gas-phase reaction NH2CH2CH2NH2 → 2 CH2NH2; optB88-vdW//PBE0-D3(BJ) (remark: not checked against measurements); 298 K enthalpy of reaction: 286.7 kJ/mol
hydroxyl-covered monoclinic HfO$_{2}$(001) with 7.6 bridged OH groups per nm², band of the skeletal bend at Hf bonded to three Cl and three O (mixed with the bend of OH bonded to three Hf; antisymmetric Hf-O stretch of O bonded to three Hf; one mode per cell) at the reacting site after the step O-H* + HfCl4 → O-HfCl3* + HCl, A$_{cell}$ = 1.1 nm²; r²SCAN+rVV10 (remark: such values missed their lab check in r2SCAN+rVV10; the product may have lower forms; less sure, as it couples to atoms that were held); vibrational frequency in the harmonic approximation: 556 1/cm
reaction Al(EtCp)* → Al* + (EtCp)* on Al/Co-terminated CoAl(110); RPBE//rev-vdW-DF2 (remark: DFT didn't follow the whole path); E$_{TS}$ − E$_{IS}$, with the adsorbed reactant as initial state: 1.60 eV; E$_{TS}$ − E(gas-phase reactant): -0.65 eV
amorphous Al$_{2}$O$_{3}$ bearing 7.2 OH groups per square nanometer, O atom (bonded to C) of intact adsorbed RuCpEt(CO)2, surface concentration Γ = 0.90 nm⁻²; r²SCAN+rVV10 (remark: one small patch, and a learned potential made the glass; the surface is metastable, as it has a lower form); bond distance R(O–C): 1.15 Å; z − z(top heavy atom of the adsorbate-free surface): 3.9 Å
interstitial-type H defect near the boundary of non-crystalline HfO$_{2}$ on non-crystalline SiO$_{2}$, host a-SiO$_{2}$, depth from interface 2: 2.5 Å, bonded neighbors: 1 O at q = +1, 1 Si at q = -1, Fermi level: VBM of a-HfO$_{2}$, reservoir: H$_{2}$ molecules; HSE (remark: one site in one model; includes a wider rearrangement of the stack; the H stays a proton, with its electrons on the stack's own atoms; not checked against measurements); defect formation energy in charge state 0: 1.57 eV
N(CH3)2 adsorbed on Mo/N-terminated β-Mo2N(001); rev-vdW-DF2 (remark: this method missed its lab check); formation energy relative to CH$_{4}$(g), NH$_{3}$(g) and H$_{2}$(g): 0.80 eV
aluminium arsenide (AlAs), silicon interstitial defect, charge state +2; HSE; d(Si–Al) for the 4 closest Al atoms: 2.65 Å; Si–Al bond-stretching force constant (4 nearest Al neighbours): 3.8 eV/Å²; d(Si–As) for the 6 closest As atoms: 2.83 Å; Si–As bond-stretching force constant (6 nearest As neighbours): 0.6 eV/Å²
pristine Mo(110), ordered monolayer of the phosphonic acid C12H27O3P (R-PO(OH)2 → RPO3* + H2, R = dodecyl), Γ = 3.58 molecules nm⁻², 1/cell; BEEF-vdW on rev-vdW-DF2 geometries (remark: this kind of calculation missed its lab check; such changes were mostly too negative); ΔΦ: -1.66 eV
bare Cu(111), Cl atom (in Cl3Si; bonded to Si, and to Cu of the surface) of reacted SiCl4 (split into Cl3Si (on Cu) and Cl (on Cu)), coverage 1.14 per nm²; r²SCAN ΔSCF on r²SCAN+rVV10 geometries (remark: its lab check passed, but had no case like this; other products may be lower); Cl 2p3/2 binding energy (referenced to the Fermi level, calibrated to one measured line): 198.97 eV
W (Im-3m), Cu migration by the vacancy mechanism, path: the lowest for long-range travel, on W's site, paired with a vacancy of W; GGA-PBEsol (remark: this method missed its lab check); E$_{m}$(ΔV/V$_{0}$ = -1.5%, hydrostatic strain): 1.762 eV; E$_{m}$(ΔV/V$_{0}$ = +1.5%, hydrostatic strain): 1.759 eV; lowest migration barrier over all orientations under -2% biaxial strain in the (110) plane: 1.663 eV; lowest migration barrier over all orientations under +2% biaxial strain in the (110) plane: 1.666 eV; diffusion barrier for the most favourable orientation under uniaxial [100] loading, strain -1%: 1.749 eV; diffusion barrier for the most favourable orientation under uniaxial [100] loading, strain +1%: 1.746 eV
CH$_{2}$CHCH$_{2}$_ads on cobalt (0001); RPBE//rev-vdW-DF2 (remark: the same calculation in rev-vdW-DF2 missed its lab check); formation energy (reference species: CH$_{4}$(g), H$_{2}$(g)): 3.33 eV
CH$_{2}$CCO_ads on rhodium (111); rev-vdW-DF2 (remark: this method missed its lab check); E$_{ads}$ (negative if bound): -3.11 eV; formation energy relative to CH$_{4}$(g), H$_{2}$O(g) and H$_{2}$(g): 3.46 eV